r2SCAN gives Sc4InN5 [C2/m, #12] an E_f of -1.72 eV/atom.

PBE gives a freestanding sheet of Sn2S3Se (remark: doubtful: it includes the strain energy of another functional's geometry) an E_f of -0.27 eV/atom.

PBEsol predicts that ScTaGaAl [Pmm2, #25] has an E_f of -0.34 eV/atom.

SCAN predicts that ZrSi2N4 [Fd-3m] has an E_f of -1.13 eV/atom.

PBEsol gives W3Cr2MoN6 [R3] an E_f of -0.51 eV/atom.

PBEsol predicts that SnSiO4 [P2, #3] (remark: doubtful: it includes the strain energy of another functional's geometry) has an E_f of -1.95 eV/atom.

r2SCAN predicts that Y2ScInGa2N6 [Cm, #8] has an E_f of -0.97 eV/atom.

rev-vdW-DF2 predicts that a freestanding sheet of GeBiSbTe4 [R3m, #160] (layer count 1) has an E_f of -0.09 eV/atom.

PBEsol gives zinc-blende GaAs [F-43m] (remark: doubtful: it includes the strain energy of another functional's geometry) an E_f of -0.30 eV/atom. Experimentally, it has a formation enthalpy of -74 kJ/mol (zincblende).

PBEsol gives Sn2CGe [P63mc] an E_f of 0.65 eV/atom.

PET-OMat-S (machine-learned potential) predicts that YAl2InN4 [Cmmm, #65] has an E_f of -0.67 eV/atom.

LAK gives a freestanding sheet of Sb4SeTe5 [C2/m, #12] (layer count 1) (remark: doubtful: it includes the strain energy of another functional's geometry) an E_f of -0.03 eV/atom.

PBEsol gives Ge3SSeTe [Cm, #8] (remark: doubtful: it includes the strain energy of another functional's geometry) an E_f of -0.17 eV/atom.

PET-OMat-S (machine-learned potential) gives AlIn3PAs2Sb [Amm2, #38] an E_f of -0.03 eV/atom.

PBEsol gives LiNa2AgO2 [C2/c, #15] (remark: doubtful: it includes the strain energy of another functional's geometry) an E_f of -1.05 eV/atom.

r2SCAN gives Nb2AsP [Imm2, #44] an E_f of -0.95 eV/atom.

rev-vdW-DF2 gives Nb2Mo2S3Se2Te3 [Pm, #6] an E_f of -0.74 eV/atom.

PBEsol predicts that TaNb3P4 [C2, #5] (remark: doubtful: it includes the strain energy of another functional's geometry) has an E_f of -1.09 eV/atom.

r2SCAN predicts that Pb2BiSb3O6S6 [P1] has an E_f of -0.76 eV/atom.

PBE predicts that Si4Ge3C [P3m1] (remark: doubtful: it includes the strain energy of another functional's geometry) has an E_f of 0.34 eV/atom.

LDA predicts that Cu3VSe3S [R3m, #160] (remark: doubtful: it includes the strain energy of another functional's geometry) has an E_f of -0.51 eV/atom.

MACE-MPA-0+D3(BJ) (machine-learned potential) predicts that Ga3AsN2 [Cmc21, #36] has an E_f of -0.29 eV/atom.

PBEsol predicts that LiI [Fm-3m] has an E_f of -1.39 eV/atom. Measurements on it find a formation enthalpy of -64.6 kcal/mol (NaCl type, 298 K).

PBE predicts that MgCdGe2P4 [I-4] has an E_f of -0.23 eV/atom.